DFT results

| Formula | Space group | Theory | Remark | Energy of formation [eV/atom] |
|---|---|---|---|---|
| La4Pd3PtSi4 | C2 | BEEF-vdW | doubtful: it includes the strain energy of another functional's geometry | -0.96 |